DFT results

crystal & symmetry & system & method & remark & result \\
\hline
trigonal Ti$_{2}$SiMoC$_{4}$ & P3m1 & neutral Mo vacancy (site 1 of 2), 48-atom cell, from the pure elements & r2SCAN+SOC & doubtful: it includes the strain energy of another functional's geometry & ΔE$_{f}$ 2.22 eV \\
tetragonal Ba$_{4}$CuZn(110) & P4/mmm & 11.3 Å film & r2SCAN+rVV10+SOC & doubtful: it includes the strain energy of another functional's geometry & surface energy per unit area 0.47 J/m^2 \\
hexagonal Ca$_{3}$MnGa$_{3}$Ge$_{2}$ & P$\bar{6}$2m & - & MACE-MPA-0 (machine-learned potential) & - & Voigt–Reuss–Hill shear modulus 28.28 GPa; E$_{Hill}$ 70.62 GPa; elastic tensor component C$_{11}$ 70.55 GPa; elastic tensor component C$_{12}$ 30.12 GPa; elastic tensor component C$_{13}$ 32.03 GPa; elastic tensor component C$_{33}$ 96.92 GPa \\
tetragonal RuPtNi$_{2}$Al$_{2}$(110) & P4mm & 3.9 Å film & PET-OMat-S (machine-learned potential) & - & surface energy per unit area 1.77 J/m^2 \\